1. α-cristobalite SiO2(101) with 4.9 single silanols per nm², band of the antisymmetric Si-Cl stretch of Cl bonded to Si (mixed with the skeletal bend at Si bonded to C, two Cl and O; one mode per cell) at the reacting site after the step O-H* + Si(nPr)Cl3 → O-Si(nPr)Cl2* + HCl, 1.6 nm² cell: DFT-PBEsol (remark: the product may have lower forms) mean length of the stretching bonds 2.063 Å
2. layered hexagonal (held flat) Ga0.75Sc0.25N with In on 16.7% of the cation sites, stress-free, one quasi-random Ga28Sc12In8N48 cell: r2SCAN+rVV10 (remark: not checked against measurements) lattice constant a 3.482 Å, lattice constant c 4.635 Å